Q: What does r2SCAN give for CaTiN2 (calcium titanium nitride) [P4/nmm, no. 129] (nonmagnetic calculation)?
A: The ρ is 3.58 g/cm³ and the E_coh is 5.73 eV atom⁻¹.

Q: What does r2SCAN give for Ni1 O6 P2 [C2/c, no. 15]?
A: The ρ is 3.62 g/cm³, the E_compound − E_competing phases is -43 meV/atom and the E_coh is 5.27 eV atom⁻¹.

Q: What does r2SCAN+U give for CoNbO4 (cobalt niobium oxide) [I41md, no. 109]?
A: The ρ is 5.82 g/cm³.

Q: What does r2SCAN+U give for α-Cu3(AsO4)2 [P21/c, no. 14]?
A: The ρ is 5.34 g/cm³ and the E_compound − E_competing phases is 18 meV/atom.
Measurements on it find a density of 5.18 g/cm³ (lammerite).

Task: estimate the r2SCAN+rVV10 result for AgZn2InSe4 [R3m].
Answer: ρ 6.18 g/cm³, E_compound − E_competing phases 37 meV/atom and E_coh 3.12 eV atom⁻¹

Q: What does r2SCAN+rVV10 give for Hf1 Ir1 Si1 Te6 [P2/m, no. 10]?
A: The ρ is 7.18 g/cm³, the E_compound − E_competing phases is 50 meV/atom, the E_coh is 4.26 eV atom⁻¹ and the D(E_F) is 0.19 per eV per atom.

Task: estimate the r2SCAN+rVV10 result for Mo5S16 (molybdenum sulfide) [P1, no. 1].
Answer: ρ 3.56 g/cm³, E_compound − E_competing phases 37 meV/atom and E_coh 4.44 eV atom⁻¹

Task: estimate the r2SCAN result for the Ta-V-Pt compound TaVPt6 [P4/mmm, no. 123].
Answer: ρ 19.13 g/cm³, E_compound − E_competing phases 11 meV/atom, E_coh 6.47 eV atom⁻¹ and D(E_F) 0.55 per eV per atom

Task: estimate the r2SCAN result for Al3 N5 Ni1 Si1 [P21, no. 4].
Answer: ρ 3.85 g/cm³, E_compound − E_competing phases 57 meV/atom and E_coh 5.63 eV atom⁻¹

Task: estimate the r2SCAN result for Al2Ge (aluminum germanide) [Immm, no. 71].
Answer: ρ 4.20 g/cm³, E_compound − E_competing phases 211 meV/atom, E_coh 3.48 eV atom⁻¹ and D(E_F) 0.38 per eV per atom

Q: What does r2SCAN give for Zr3Pt2 [I4/mmm]?
A: The ρ is 11.33 g/cm³, the E_coh is 6.52 eV atom⁻¹ and the D(E_F) is 0.822 per eV per atom.

Task: estimate the r2SCAN+U result for La2Cu2O5 [P2/c].
Answer: ρ 6.80 g/cm³ and E_compound − E_competing phases 73 meV/atom

Task: estimate the r2SCAN+U+rVV10 result for Ag2 O9 S2 V1 [Cc, no. 9].
Answer: ρ 4.48 g/cm³ and E_compound − E_competing phases 38 meV/atom

Task: estimate the r2SCAN+rVV10 result for Al2 Ge1 Se6 Zn1 [P-31m, no. 162].
Answer: ρ 5.19 g/cm³, E_compound − E_competing phases 168 meV/atom, E_coh 3.55 eV atom⁻¹ and D(E_F) 0.08 per eV per atom

Task: estimate the r2SCAN result for GdIrO3 (gadolinium iridium oxide) [Pnma, no. 62].
Answer: ρ 11.28 g/cm³, E_compound − E_competing phases 99 meV/atom and E_coh 6.15 eV atom⁻¹

Task: estimate the r2SCAN result for Sr3BiO5 [P1].
Answer: ρ 5.60 g/cm³, E_compound − E_competing phases 119 meV/atom and E_coh 4.76 eV atom⁻¹

Task: estimate the r2SCAN+rVV10 result for PdScAlTe5 (palladium scandium aluminum telluride) [C2/m, no. 12] (nonmagnetic calculation).
Answer: ρ 5.83 g/cm³, E_coh 3.85 eV atom⁻¹ and D(E_F) 0.171 per eV per atom

Task: estimate the r2SCAN+U result for Fe3InO6 (iron indium oxide) [Ia-3, no. 206].
Answer: ρ 5.66 g/cm³ and E_compound − E_competing phases 55 meV/atom

Task: estimate the r2SCAN+rVV10 result for PdGeSb2S6 [C2/m].
Answer: ρ 4.30 g/cm³, E_compound − E_competing phases 26 meV/atom and E_coh 3.60 eV atom⁻¹

Q: What does r2SCAN give for Sc6Ir2B (scandium iridium boride) [P21/c, no. 14] (nonmagnetic calculation)?
A: The ρ is 6.17 g/cm³, the E_coh is 5.53 eV atom⁻¹ and the D(E_F) is 0.924 per eV per atom.

Q: What does r2SCAN give for MgWB4 (magnesium tungsten boride) [P6/mmm, no. 191]?
A: The ρ is 7.70 g/cm³, the E_compound − E_competing phases is 46 meV/atom, the E_coh is 6.00 eV atom⁻¹ and the D(E_F) is 0.13 per eV per atom.

Q: What does r2SCAN+rVV10 give for Rh2 Sb1 Te6 [P-31m, no. 162]?
A: The ρ is 7.68 g/cm³, the E_compound − E_competing phases is 43 meV/atom, the E_coh is 3.60 eV atom⁻¹ and the D(E_F) is 0.52 per eV per atom.

Task: estimate the r2SCAN+rVV10 result for Ag2Nb2S5 [Pnma].
Answer: ρ 5.45 g/cm³, E_compound − E_competing phases 20 meV/atom and E_coh 4.77 eV atom⁻¹

Task: estimate the r2SCAN result for Ba2CuTaTe5 (barium copper tantalum telluride) [P-1, no. 2].
Answer: ρ 6.21 g/cm³, E_compound − E_competing phases 77 meV/atom, E_coh 4.09 eV atom⁻¹ and D(E_F) 0.25 per eV per atom